DFT results

Task: estimate the RPBE ΔSCF on r²SCAN+rVV10 geometries result for an S atom (in CH3O3S; bonded to 3 O and C) of reacted MeSO3H (split into CH3O3S (on Ru) and H (on O)) on (2×2)-O/Ru(0001) (0.25 ML, hcp hollow) (0.99 nm⁻² coverage) (remark: its lab check passed, but had no case like this; other products may be lower).
Answer: BE(S 2p3/2) relative to the Fermi edge with single-line experimental calibration 168.23 eV

Q: What does DFT-PBEsol give for the band of the O-H stretch of OH bonded to Si (one mode per cell) at the reacting site after the step O-HfCl3* + NH3 → O-HfCl2(NH2)* + HCl (earlier: HfCl4 binds at O-H and loses Cl as HCl) on α-cristobalite SiO₂(101) with a single-silanol density of 4.9 nm⁻² (1.6 nm² surface cell) (remark: not checked against measurements; the product may have lower forms)?
A: The IR intensity per cell from the dynamic dipole normal to the surface is 1.3 km/mol.

Q: What does r²SCAN+rVV10 give for the reaction O-H* + SiMe3(NMe2) → O-SiMe3* + HNMe2 (first ligand exchange) on monoclinic HfO₂(1̄11) with hydroxyl coverages of 2.3 OH/nm² (terminal) and 2.3 OH/nm² (bridging) (1.31 nm² supercell) (remark: other bonds change too)?
A: The R(H-N) in the transition-state geometry, new bond is 1.04 Å, the R(Si-O) in the transition-state geometry, new bond is 2.23 Å, the d(O–H) at the TS (bond cleaved) is 2.18 Å, the d(Si–N) at the TS (bond cleaved) is 1.90 Å and the lower limit of the transition-state imaginary frequency is 70 cm^-1.

Q: What does optB88-vdW//rev-vdW-DF2 give for *AlBr₃ → *AlBr₂ + *Br on Al₃Ta(110) (Al-terminated) (remark: the same calculation in rev-vdW-DF2 missed its lab check)?
A: The energy barrier for the surface reaction from the adsorbed initial state is 0.37 eV and the transition-state energy referenced to the vapor-phase reactant is -2.03 eV.

Q: What does DFT-r2SCAN give for an O atom (bonded to 2 In and 1 Ga; 2.79 Å from the defect) at an O vacancy holding one H (charge +1; as H on metal; the missing O was bonded to 2 In and 1 Ga; nearest metals In at 2.0 Å, In at 2.1 Å, Ga at 2.8 Å, In at 3.1 Å and Ga at 3.2 Å) in indium gallium oxide (amorphous, 2 In per 1 Ga) (remark: not checked against measurements; a learned potential made the glass; includes a lasting rearrangement of the glass; without the cell's charged background, about 0.2 eV higher per unit of positive charge; with the core hole its sign may differ)?
A: The initial-state O 1s core-level shift (CLS) from the mean O binding energy in the defect-free film is 0.08 eV and the initial-state oxygen 1s core-electron binding energy minus that of the same atom without the defect is -0.01 eV.

Q: What does r²SCAN ΔSCF on r²SCAN+rVV10 geometries give for a C atom (bonded to 3 H and C; C-C 1.51 Å) of intact adsorbed acetylacetone (enol) on Rh(111) (clean surface) (1.01 nm⁻² coverage) (remark: not checked against measurements)?
A: The core-level C 1s binding-energy shift (relative to C bonded to 3 H and C in gaseous Hacac, 1.50 Å from its heavy neighbour, after adding the adsorbate-free surface's work function) is -1.47 eV, the initial-state part of the C 1s shift (relative to C bonded to 3 H and C in gaseous Hacac, 1.50 Å from its heavy neighbour, after adding the adsorbate-free surface's work function) is 0.80 eV and the final-state (screening) part of the C 1s shift (relative to C bonded to 3 H and C in gaseous Hacac, 1.50 Å from its heavy neighbour, after adding the adsorbate-free surface's work function) is -2.27 eV.

Task: estimate the optB88-vdW//rev-vdW-DF2 result for the reaction H2* + F* → HF* + H* on Si/Ti-terminated C54-TiSi2(131) (axes a < b < c) (remark: not checked against measurements).
Answer: surface reaction energy ΔE, each adsorbate in its own cell 1.44 eV

Task: estimate the PBE0-D3(BJ) result for the gas-phase reaction CH3N(CH3)CHO → CH3N(CH2)CHO + H (remark: not checked against measurements).
Answer: enthalpy of reaction at 298 K 375.2 kJ mol⁻¹ and entropy change of the reaction at 298 K and 1 bar 116 J/(mol K)